First-principles data

crystal & space group & case & theory & remark & result \\
\hline
SiO2 on the polar faces of 4H-SiC (model 2) & - & Si atom (bonded to 4 C at 1.78 to 1.94 Å; 1.8 Å from the defect's centre; 1.3 Å into the 4H-SiC from the interface at the C face (000-1) of 4H-SiC) at a C dangling bond (backed by three Si) (charge -1; 0.8 Å into the 4H-SiC from the interface at the C face (000-1) of 4H-SiC) in a stack & r2SCAN ΔSCF on HSE06 geometries & atoms' shifts narrowly missed their lab check; one small model of the interface; the frozen core made Si's shifts 12% too large in test molecules & core-level Si 2p binding-energy shift (relative to the mean line inside the 4H-SiC without the defect) -1.02 eV \\
structural model 3 of SiO2 on (001)-oriented Si & - & mean line of the regular Si atoms inside the amorphous SiO2 in a stack & HSE06 ΔSCF & one small model of the interface; the frozen core made Si's shifts 12% too large in test molecules; includes this model's interface dipole & core-level Si 2p binding-energy shift (relative to the mean line inside the Si) 4.18 eV \\
diamond cubic silicon & #227 & Ge_{Si}-In_{Si}, charge -1, atom: Si with 3 Si at 2.33 Å and 1 In at 2.51 Å, 2.5 Å from the defect & PBEsol ΔSCF on r2SCAN geometries & such values missed their lab check; one k-point can split like atoms by about 0.3 eV; the frozen core may make Si's shifts 10 to 20% too large & core-level Si 2p binding-energy shift (relative to the perfect crystal) -0.75 eV \\
(001) silicon with HfO2 over a nitrogen-containing SiO2 interlayer & - & Si atom (bonded to 1 H at 1.48 Å, 1 O at 1.66 Å and 2 Si at 2.35 to 2.36 Å; 0.4 Å into the Si from the Si/SiO2 interface at the channel's upper face) in a stack & r2SCAN ΔSCF on HSE06 geometries & atoms' shifts narrowly missed their lab check; one small model of the interface; the frozen core made Si's shifts 12% too large in test molecules & core-level Si 2p binding-energy shift (relative to the mean line inside the Si) 1.11 eV \\
SiO2 on the (001) surface of relaxed Si0.5Ge0.5 & - & Si atom (bonded to 2 Si at 2.38 to 2.41 Å and 2 Ge at 2.41 Å; 1.9 Å into the Si0.5Ge0.5 from the interface) in a stack & PBEsol ΔSCF on HSE06 geometries & atoms' shifts narrowly missed their lab check; one small model of the interface; the alloy is an ordered stand-in; the frozen core made Si's shifts 12% too large in test molecules & core-level Si 2p binding-energy shift (relative to the mean line inside the Si0.5Ge0.5) 0.11 eV; initial-state part of the Si 2p shift (relative to the mean line inside the Si0.5Ge0.5) 0.06 eV; final-state (screening) part of the Si 2p shift (relative to the mean line inside the Si0.5Ge0.5) 0.05 eV \\
SiO2 on Si0.75Ge0.25(001) strained to Si & - & Si atom (bonded to 4 O at 1.61 to 1.63 Å; 5.2 Å from the defect's centre; 1.4 Å into the amorphous SiO2 from the interface) at interstitial H (charge -1; 0.7 Å into the amorphous SiO2 from the interface) in a stack & HSE06 ΔSCF & atoms' shifts narrowly missed their lab check; one small model of the interface; the alloy is an ordered stand-in; the frozen core made Si's shifts 12% too large in test molecules & core-level Si 2p binding-energy shift (relative to the same atom without the defect) -0.35 eV \\
alpha-quartz silica & #154 & O_{i}, charge -2, atom: Si with 5 O at 1.67 to 1.76 Å and 1 Si at 2.58 Å, 1.7 Å from the defect & HSE06 ΔSCF on r2SCAN geometries & such values missed their lab check; the frozen core may make Si's shifts 10 to 20% too large & core-level Si 2p binding-energy shift (relative to the perfect crystal) -3.08 eV \\